monoclinic WNbS4 [Cm]
functional: r2SCAN+rVV10+SOC
density of states within about 0.2 eV of the Fermi level: 0.413 states/eV per atom

TaB2, (11-20) film, about 9 Å thick, with Mn for the outermost Ta
functional: PW91
density of states within about 0.2 eV of the Fermi level: 0.278 states/eV per atom
spin polarisation near the Fermi level: 1.89 %
largest spin moment on one atom: 2.488 μB

tetragonal FeS [P4/nmm], ultrathin sheet, N = 5 layers
functional: PW91
remark: doubtful
density of states within about 0.2 eV of the Fermi level: 0.512 states/eV per atom

cubic CoTi [Pm-3m]
functional: DFT (PBE)
density of states within about 0.2 eV of the Fermi level: 1.012 states/eV per atom
mean Fermi velocity: 3.300 10⁵ m/s
largest spin moment on one atom: 0.746 μB